compound & space group & functional & remark & result & observed \\
\hline
Ir$_{2}$CuGa & Fm$\bar{3}$m & DFT-r2SCAN & - & states at Fermi level with spin-orbit coupling 1.00 per eV per atom & - \\
V$_{4}$C$_{3}$ & R$\bar{3}$m & DFT-r2SCAN & - & bulk modulus 273 GPa & - \\
C$_{15}$H$_{9}$N$_{3}$O$_{2}$ & P$\bar{1}$ & r2SCAN+rVV10 & - & mean electron effective mass 4.70 electron masses & - \\
Cs2MnCl5 & I4mm & r2SCAN+U+rVV10 & - & Curie temperature 26 K; mean field temperature 34 K; Curie Weiss temperature 34 K; magnon bandwidth 8.7 meV; spin wave stiffness 35 meV Å²; exchange stiffness 0.22 pJ/m & - \\
Ni8PtAs2 & Cm & DFT-r2SCAN & - & plasma frequency 2.50 eV; rms Fermi velocity 1.89 ×10⁵ m/s; resistivity times mean free path 16.0 ×10⁻¹⁶ Ω m²; lowest plasma frequency 1.97 eV; highest plasma frequency 3.18 eV; resistivity times mean free path along best axis 10.3 ×10⁻¹⁶ Ω m² & - \\
HfPd6Au2 & P42/mnm & DFT-r2SCAN & - & reflectance (450 nm) 50 %; reflectance (550 nm) 53 %; reflectance (633 nm) 57 %; reflectance (650 nm) 57 % & - \\
Am$_{2}$(CO$_{3}$)$_{2}$(C$_{2}$O$_{4}$)·2H$_{2}$O & Amm2 & DFT-r2SCAN & - & net magnetic moment 0.27 μB per atom & - \\
ZrTi$_{2}$AgC & P4/mmm & DFT-r2SCAN & - & field gradient Vzz (Zr) -19.1 ×10²¹ V/m²; field gradient's asymmetry (Zr) 0.00; quadrupole coupling size (Zr) 81.3 MHz; highest NQR line (Zr) 24.4 MHz; field gradient Vzz (Ti) -12.6 ×10²¹ V/m²; field gradient's asymmetry (Ti) 0.00 & - \\
MnFeTe$_{2}$ & P$\bar{4}$m2 & r2SCAN+rVV10 & - & gap slope with pressure -33.7 meV/GPa; calculated gap slope with log volume 0.66 eV; calculated least direct gap slope with log volume 0.70 eV; log moment slope with log volume 0.20; hydrostatic bulk modulus 19.5 GPa & - \\
Zr$_{5}$Al$_{4}$ & P6$_{3}$/mcm & DFT-r2SCAN & - & plasma frequency 2.80 eV; rms Fermi velocity 3.00 ×10⁵ m/s; resistivity times mean free path 19.8 ×10⁻¹⁶ Ω m²; lowest plasma frequency 2.22 eV; highest plasma frequency 3.71 eV; resistivity times mean free path along best axis 12.0 ×10⁻¹⁶ Ω m² & - \\
Sr$_{2}$YbI$_{6}$ & P$\bar{3}$1m & r2SCAN+rVV10 & - & nearest neighbours (Yb–I) 3.12 Å; nearest neighbours (Sr–I) 3.26 Å & - \\
Ta$_{2}$V$_{4}$Si$_{3}$C$_{3}$ & C2/c & DFT-r2SCAN & - & interband ε2 (0.5 eV) 85; interband ε2 (0.75 eV) 52; interband ε2 (1 eV) 33; interband ε2 (1.25 eV) 31; interband ε2 (1.5 eV) 27; interband ε2 (2 eV) 16 & - \\
Ca2AuGe2 & C2/m & DFT-r2SCAN & - & plasma frequency 3.14 eV; rms Fermi velocity 5.41 ×10⁵ m/s; resistivity times mean free path 28.1 ×10⁻¹⁶ Ω m²; lowest plasma frequency 2.02 eV; highest plasma frequency 3.96 eV; resistivity times mean free path along best axis 19.2 ×10⁻¹⁶ Ω m² & - \\
TbMn$_{2}$Si$_{2}$ & I4/mmm & DFT-r2SCAN & - & absorption of a small sphere in water (400 to 700 nm) 15 μm²/μm³; absorption of a small sphere in water (700 to 1350 nm) 5.4 μm²/μm³ & - \\
Sc$_{8}$FeCu$_{2}$ & C2/m & DFT-r2SCAN & - & formation energy -0.11 eV per atom & - \\
Hf$_{6}$FeSi$_{2}$ & P$\bar{6}$2m & DFT-r2SCAN & - & mean Bader basin volume (Hf) 16.6 Å³; mean Bader basin volume (Fe) 20.6 Å³; mean Bader basin volume (Si) 24.0 Å³ & - \\
CuGaSnSe$_{4}$ & I$\bar{4}$ & DFT-HSE06 & - & calculated band gap 1.41 eV & CuGaSnSe4 (tetragonal): band gap = 1.42 eV \\
ScMoMn & Imma & DFT-r2SCAN & - & net magnetic moment 0.00 μB per atom & - \\
AuSr$_{2}$N & Cmcm & DFT-r2SCAN & metallic, and in good metals electrons carry most of the heat & bulk over shear modulus 2.08; longitudinal sound speed 3.53 km/s; transverse sound speed 1.91 km/s; mean sound speed 2.13 km/s; Debye temperature 222 K; minimum lattice thermal conductivity 0.50 W/(m K) & - \\
ScCoBN & P4/nmm & DFT-r2SCAN & - & field gradient Vzz (Sc) -3.26 ×10²¹ V/m²; field gradient's asymmetry (Sc) 0.00; quadrupole coupling size (Sc) 17.3 MHz; highest NQR line (Sc) 3.71 MHz; field gradient Vzz (Co) 4.16 ×10²¹ V/m²; field gradient's asymmetry (Co) 0.00 & - \\
Ca$_{2}$PtGa$_{3}$ & Cm & DFT-r2SCAN & - & states at Fermi level with spin-orbit coupling 0.31 per eV per atom & - \\
Sc$_{4}$CuZnAl$_{2}$ & R$\bar{3}$m & DFT-r2SCAN & - & resistivity times mean free path along worst axis 17.5 ×10⁻¹⁶ Ω m² & - \\
Cs$_{3}$LiPu$_{2}$S$_{6}$ & C2/m & r2SCAN+rVV10 & - & formation energy -1.69 eV per atom & - \\
WMo5 & Cmmm & DFT-r2SCAN & - & reflectance (450 nm) 60 %; reflectance (550 nm) 58 %; reflectance (633 nm) 59 %; reflectance (650 nm) 59 % & - \\